DFT results

Within DFT-HSE06, an interfacial Be_Ge or Be_Si defect in the Si0.75Ge0.25/Si(001) heterostructure (1.69 × 10¹⁴ atoms per square centimeter) (remark: the alloy is an ordered stand-in) is found to have an energy on the substitutional site in the interior of Si relative to the main interface site of 0.31 eV, an E(Si site, 1st atomic layer of Si0.75Ge0.25) − E(main interface site) of 0.08 eV, an energy for Si-site substitution in the second Si0.75Ge0.25 atomic layer with respect to the main interfacial site of 0.00 eV and an energy change on moving the impurity from the main interface site to the Si site in the bulk of Si0.75Ge0.25 of -0.05 eV. the Cr/In2AsP(001) interface was studied in DFT-r2SCAN, where its specific interfacial energy equals 1.10 J/m^2. I-43d Th3P4(100) on Fm-3m CaTe(100) was studied in r2SCAN+rVV10, where its work of separation equals 0.77 J/m^2, its shortest film–substrate distance equals 2.94 Å and its potential step due to the interface dipole equals -0.13 eV. Within r2SCAN+rVV10, the Sb(0001)/BaAu2O4(110) interface (remark: this method failed a lab check: work of separation) is found to have a work of separation of 1.63 J/m^2. the bcc W(100)/KGa3(112) interface was studied in r2SCAN+rVV10 (remark: this method failed a lab check: work of separation), where its work of separation equals 3.11 J/m^2. Within r2SCAN+rVV10 with HSE06 band edges, Cu2SnS3(010) covered by cubic CdSe(110) is found to have a VBO (CdSe − Cu2SnS3) of -0.44 eV and a CBO (CdSe − Cu2SnS3) of 0.35 eV. crystalline Mo3NbC4 deposited on a-ZrO2, with 2 O/nm² at the interface was studied in DFT-r2SCAN (remark: a learned potential made the glass), where its work function Φ of the detached electrode equals 5.148 eV and its work of adhesion W_ad for rigid separation equals 3.092 J/m^2. CdRu deposited on a-Al2O3 was studied in r2SCAN with HSE06 band edges (remark: a learned potential made the glass; doubtful), where its p-SBH equals 4.471 eV. Within r2SCAN+rVV10 with HSE06 band edges, Fm-3m Pt(111) on Fm-3m GeTe(111) (remark: this method failed a lab check: a barrier's change between two metals on one substrate) is found to have an n-SBH of 0.33 eV and a p-SBH of -0.05 eV. YSn3 on GaAs(001) was studied in DFT-r2SCAN, where its specific interfacial energy equals 0.01 J/m^2. Within r2SCAN+rVV10, P4/mmm MnPt(001) on Pm-3m Mg3NF3(100) (remark: this method failed a lab check: work of separation) is found to have a work of separation of 1.77 J/m^2. W3Pt deposited on a-ZrO2 was studied in DFT-r2SCAN (remark: a learned potential made the glass), where its work function Φ of the detached electrode equals 4.392 eV and its work of adhesion W_ad for rigid separation equals 2.991 J/m^2. Within r2SCAN+rVV10, Pbcn FeAl3Si2(001) on P4/nmm BaHfN2(001) (remark: this method failed a lab check: work of separation) is found to have a work of separation of 2.56 J/m^2. crystalline Au3Ni deposited on a-HfO2, with 4.5 O/nm² at the interface was studied in DFT-r2SCAN (remark: a learned potential made the glass; this method failed its lab check), where its eWF equals 6.307 eV. β-AlGaO3/β-Al1.25In0.25Ga0.5O3 on β-Ga2O3(010) was studied in a dielectric-dependent hybrid with spin–orbit coupling (remark: this method failed a lab check: barrier for holes), where its VBO (β-AlGaO3 − β-Al1.25In0.25Ga0.5O3) equals 0.118 eV. Rh(111) in contact with olivine-type BeAl2O4(101) was studied in r2SCAN+rVV10, where its equilibrium interface separation d_eq equals 1.47 Å. Mo3Re on amorphous HfO2 was studied in DFT-r2SCAN (remark: a learned potential made the glass), where its work function Φ of the detached electrode equals 3.992 eV and its work of adhesion W_ad for rigid separation equals 2.751 J/m^2. Fm-3m NiSi2(111) on Fm-3m Pt(111) was studied in r2SCAN+rVV10, where its work of separation equals 4.09 J/m^2, its shortest film–substrate distance equals 2.24 Å and its ΔΦ (NiSi2 relative to Pt) equals -1.20 eV. Within r2SCAN+rVV10, Ni(001) in contact with bixbyite-type Y2O3(110) is found to have an equilibrium interface separation d_eq of 1.92 Å. Within DFT-r2SCAN, the Ru2B3/Ge(110) interface is found to have a specific interfacial energy of 1.34 J/m^2. Mg2GeO4(110) covered by InSb(110) was studied in r2SCAN+rVV10 with HSE06 band edges, where its VBO (InSb − Mg2GeO4) equals 3.73 eV and its CBO (InSb − Mg2GeO4) equals -1.44 eV. Within DFT-r2SCAN, the Y3Au2/Si(110) interface is found to have a specific interfacial energy of -0.47 J/m^2. crystalline Mo3V deposited on a-Al2O3, with 4.5 O/nm² at the interface was studied in r2SCAN with HSE06 band edges (remark: a learned potential made the glass; doubtful), where its p-SBH equals 4.16 eV. Within r2SCAN+rVV10, the AuSn(10-11)/BeTe(110) interface (remark: this method failed a lab check: work of separation) is found to have a work of separation of 0.63 J/m^2.